Within HSE06@PBE, a 2D sheet of orthorhombic Sb₂S₃ (2L) is found to have a calculated smallest valence-to-conduction band gap at the same k-point of 2.112 eV. When bulk Sb2S3 (Pnma) is measured, the smallest direct gap is 1.72 eV (single crystal, direct, optical absorption).
Within GW (G0W0 from r²SCAN), ScGeBiTe₄ [R3m, rhombohedral] is found to have a calculated smallest valence-to-conduction band gap at the same k-point of 1.177 eV.
Within HSEsol, a (11-20) slab of Al₄AsSb₃ [P3m1, trigonal] (6.4 Å slab) is found to have a calculated smallest valence-to-conduction band gap at the same k-point of 1.212 eV.
Sn₂Ge₂S₃Se₅ [Pm, monoclinic] was studied in r²SCAN+rVV10, where its calculated smallest valence-to-conduction band gap at the same k-point equals 0.722 eV.
A (11-20) slab of Ge₃SeTe₂ [P3m1, trigonal] (6.1 Å slab) was studied in DFT (LDA), where its calculated smallest valence-to-conduction band gap at the same k-point equals 0.734 eV.
Within HSEsol, a (010) slab of MgInBr₃ [Pnma, orthorhombic] (5.9 Å slab) is found to have a calculated smallest valence-to-conduction band gap at the same k-point of 4.151 eV.
A (010) slab of SrCuBiSe₃ [P2₁/m, monoclinic] (6.1 Å slab) was studied in HISS+SOC, where its calculated smallest valence-to-conduction band gap at the same k-point equals 1.154 eV.
Within HSEsol, MgCdSe₂ [R-3m, rhombohedral] is found to have a calculated smallest valence-to-conduction band gap at the same k-point of 1.608 eV.
Within HSE06+D3, a 2D sheet of PtSe₂ [R-3m, rhombohedral] (2L) is found to have a calculated smallest valence-to-conduction band gap at the same k-point of 1.802 eV.
Within HSEsol, a (100) slab of KLiZnTe₂ [I-4m2, tetragonal] (8.7 Å slab) is found to have a calculated smallest valence-to-conduction band gap at the same k-point of 2.047 eV.
Within GW (G0W0 from PBEsol), a (001) slab of Ca₂MgO₃ [Immm, orthorhombic] (4.9 Å slab) is found to have a calculated smallest valence-to-conduction band gap at the same k-point of 3.342 eV.
InGaPSb [Cm, monoclinic] was studied in DFT-HSE06, where its calculated smallest valence-to-conduction band gap at the same k-point equals 0.368 eV.